Calculated properties

When the (100) facet of barite (BaSO₄) (4.4 Å slab) is calculated with DFT (PBEsol), the ionisation energy is 6.69 eV. When a two-dimensional crystal of PdPS (Pbcn) (1L nanosheet) is calculated with HISS, the ionisation energy is 6.83 eV. When the (010) Cd₂SnO₄ surface (C2/m) (8.2 Å slab) is calculated with mBEEF, the ionisation energy is 6.06 eV. When Lu(Sc) in a sheet of ScOBr (on 1 of 8 sublattice sites) is calculated with HSE06 hybrid DFT (remark: doubtful), the ionisation energy is 8.06 eV.